DFT results

Compound; Symmetry; Theory; G_VRH [GPa]; Young's modulus (Voigt–Reuss–Hill average) [GPa]; C11 [GPa]; C12 [GPa]; C13 [GPa]; C33 [GPa]
PbSnBeMgAs4; I-4, no. 82; PET-MAD-S 1.6 (machine-learned potential); 28.16; 72.13; 77.39; 42.46; 42.68; 83.18